DFT results

Formula	Functional	Remark	Result
single Cu adatom on diamond(111), with one H on each top C atom	transition-state theory on r2SCAN+rVV10	this method missed its lab check on barriers; a lower site between the capping atoms may have been missed; the search for paths was incomplete; only a scale, as the barrier is under 3 kT	per-path rate constant for hopping in the lowest-barrier direction at 25 °C 6e+11 s⁻¹; per-path rate constant for hopping in the lowest-barrier direction at 100 °C 6.5e+11 s⁻¹; per-path rate constant for hopping in the lowest-barrier direction at 250 °C 7.2e+11 s⁻¹; per-path rate constant for hopping in the lowest-barrier direction at 400 °C 7.6e+11 s⁻¹
isolated Pd adatom on Pd(100)	transition-state theory on PBEsol	the same calculation in r2SCAN+rVV10 missed its lab check on barriers	per-path rate constant for hopping in the lowest-barrier direction at 25 °C 0.025 s⁻¹; per-path rate constant for hopping in the lowest-barrier direction at 100 °C 17 s⁻¹; per-path rate constant for hopping in the lowest-barrier direction at 250 °C 27000 s⁻¹; per-path rate constant for hopping in the lowest-barrier direction at 400 °C 1.7e+06 s⁻¹
isolated Ni adatom on 2 ML of pseudomorphic Ni on Cu(111)	transition-state theory on RPBE with PBEsol's prefactor	not checked against measurements; the added element's arrangement is assumed; only a scale, as the barrier is under 3 kT	per-path rate constant for hopping in the lowest-barrier direction at 100 °C 1.9e+11 s⁻¹; per-path rate constant for hopping in the lowest-barrier direction at 250 °C 4e+11 s⁻¹; per-path rate constant for hopping in the lowest-barrier direction at 400 °C 6.2e+11 s⁻¹
isolated Cu atom on Ru(0001) precovered with 1/4 monolayer of S	transition-state theory on RPBE with r2SCAN+rVV10's prefactor	not checked against measurements; the added element's arrangement is assumed	per-path rate constant for hopping in the lowest-barrier direction at 25 °C 6.7e+07 s⁻¹; per-path rate constant for hopping in the lowest-barrier direction at 100 °C 4.8e+08 s⁻¹; per-path rate constant for hopping in the lowest-barrier direction at 250 °C 4.6e+09 s⁻¹; per-path rate constant for hopping in the lowest-barrier direction at 400 °C 1.6e+10 s⁻¹
a single Ru adatom on two layers of pseudomorphic Nb on Mo(110)	transition-state theory on r2SCAN+rVV10	not checked against measurements; the added element's arrangement is assumed	per-path rate constant for hopping in the lowest-barrier direction at 25 °C 190000 s⁻¹; per-path rate constant for hopping in the lowest-barrier direction at 100 °C 4.6e+06 s⁻¹; per-path rate constant for hopping in the lowest-barrier direction at 250 °C 1.7e+08 s⁻¹; per-path rate constant for hopping in the lowest-barrier direction at 400 °C 1.3e+09 s⁻¹
a single Ru adatom on Co(0001) with Pd in a quarter of its top layer	transition-state theory on RPBE	not checked against measurements; the added element's arrangement is assumed	per-path rate constant for hopping in the lowest-barrier direction at 25 °C 0.011 s⁻¹; per-path rate constant for hopping in the lowest-barrier direction at 100 °C 10 s⁻¹; per-path rate constant for hopping in the lowest-barrier direction at 250 °C 24000 s⁻¹; per-path rate constant for hopping in the lowest-barrier direction at 400 °C 1.7e+06 s⁻¹
lone tungsten adatom on otherwise adsorbate-free β-Mo₂N(001)	transition-state theory on rev-vdW-DF2	the same calculation in r2SCAN+rVV10 missed its lab check on barriers; the adatom is metastable, as it's lower once it enters or rearranges the surface	per-path rate constant for hopping in the lowest-barrier direction at 25 °C 3.3e-07 s⁻¹; per-path rate constant for hopping in the lowest-barrier direction at 100 °C 0.0019 s⁻¹; per-path rate constant for hopping in the lowest-barrier direction at 250 °C 39 s⁻¹; per-path rate constant for hopping in the lowest-barrier direction at 400 °C 9500 s⁻¹
individual copper atom adsorbed on Si(111) whose outermost atoms are each terminated by one fluorine atom	transition-state theory on rev-vdW-DF2 with r2SCAN+rVV10's prefactor	the same calculation in r2SCAN+rVV10 missed its lab check on barriers; a lower route may have been missed; the adatom is metastable, as it's lower once it enters or rearranges the surface; an idealized termination	per-path rate constant for hopping in the lowest-barrier direction at 25 °C 3.5 s⁻¹; per-path rate constant for hopping in the lowest-barrier direction at 100 °C 810 s⁻¹; per-path rate constant for hopping in the lowest-barrier direction at 250 °C 400000 s⁻¹; per-path rate constant for hopping in the lowest-barrier direction at 400 °C 1.2e+07 s⁻¹
Cu adatom on Ti(0001)	transition-state theory on PBEsol	the same calculation in r2SCAN+rVV10 missed its lab check on barriers; the program warned about an electronic state; only a scale, as the barrier is under 3 kT	per-path rate constant for hopping in the lowest-barrier direction at 25 °C 7.2e+11 s⁻¹; per-path rate constant for hopping in the lowest-barrier direction at 100 °C 9e+11 s⁻¹; per-path rate constant for hopping in the lowest-barrier direction at 250 °C 1.2e+12 s⁻¹; per-path rate constant for hopping in the lowest-barrier direction at 400 °C 1.3e+12 s⁻¹
individual O atom on an uncovered TiN(100) substrate	transition-state theory on RPBE	the same calculation in r2SCAN+rVV10 missed its lab check on barriers; the program warned about an electronic state; the prefactor is assumed, and may be tenfold off	per-path rate constant for hopping in the lowest-barrier direction at 25 °C 4.5e-06 s⁻¹; per-path rate constant for hopping in the lowest-barrier direction at 100 °C 0.025 s⁻¹; per-path rate constant for hopping in the lowest-barrier direction at 250 °C 500 s⁻¹; per-path rate constant for hopping in the lowest-barrier direction at 400 °C 130000 s⁻¹
single Co adatom on bare α-quartz SiO2(0001), closed by siloxane bridges	transition-state theory on r2SCAN+rVV10	this method missed its lab check on barriers; a lower route may have been missed; only a scale, as the barrier is under 3 kT	per-path rate constant for hopping in the lowest-barrier direction at 250 °C 1.6e+11 s⁻¹; per-path rate constant for hopping in the lowest-barrier direction at 400 °C 3.1e+11 s⁻¹
individual W atom on an uncovered MgO(100) substrate	transition-state theory on r2SCAN+rVV10	this method missed its lab check on barriers; assumes that the spin changes freely along the path	per-path rate constant for hopping in the lowest-barrier direction at 25 °C 1.5 s⁻¹; per-path rate constant for hopping in the lowest-barrier direction at 100 °C 470 s⁻¹; per-path rate constant for hopping in the lowest-barrier direction at 250 °C 340000 s⁻¹; per-path rate constant for hopping in the lowest-barrier direction at 400 °C 1.3e+07 s⁻¹
W adatom on Ta(110)	transition-state theory on r2SCAN+rVV10	this method missed its lab check on barriers	per-path rate constant for hopping in the lowest-barrier direction at 25 °C 0.11 s⁻¹; per-path rate constant for hopping in the lowest-barrier direction at 100 °C 52 s⁻¹; per-path rate constant for hopping in the lowest-barrier direction at 250 °C 58000 s⁻¹; per-path rate constant for hopping in the lowest-barrier direction at 400 °C 2.8e+06 s⁻¹
single Co adatom on 4H-SiC(0001), with one H on each top Si atom	transition-state theory on HSE06//r2SCAN+rVV10	the same calculation in r2SCAN+rVV10 missed its lab check on barriers; the prefactor is assumed, and may be tenfold off	per-path rate constant for hopping in the lowest-barrier direction at 25 °C 51 s⁻¹; per-path rate constant for hopping in the lowest-barrier direction at 100 °C 11000 s⁻¹; per-path rate constant for hopping in the lowest-barrier direction at 250 °C 5.2e+06 s⁻¹; per-path rate constant for hopping in the lowest-barrier direction at 400 °C 1.7e+08 s⁻¹
Si adatom on Ir(111)	transition-state theory on PBEsol with r2SCAN+rVV10's prefactor	the same calculation in r2SCAN+rVV10 missed its lab check on barriers	per-path rate constant for hopping in the lowest-barrier direction at 25 °C 1.4e+07 s⁻¹; per-path rate constant for hopping in the lowest-barrier direction at 100 °C 1.8e+08 s⁻¹; per-path rate constant for hopping in the lowest-barrier direction at 250 °C 3.5e+09 s⁻¹; per-path rate constant for hopping in the lowest-barrier direction at 400 °C 1.8e+10 s⁻¹
single Rh adatom on 0.25 ML O/Rh(111)	transition-state theory on RPBE	not checked against measurements; the added element's arrangement is assumed; the prefactor is assumed, and may be tenfold off	per-path rate constant for hopping in the lowest-barrier direction at 25 °C 510000 s⁻¹; per-path rate constant for hopping in the lowest-barrier direction at 100 °C 1.7e+07 s⁻¹; per-path rate constant for hopping in the lowest-barrier direction at 250 °C 1e+09 s⁻¹; per-path rate constant for hopping in the lowest-barrier direction at 400 °C 1e+10 s⁻¹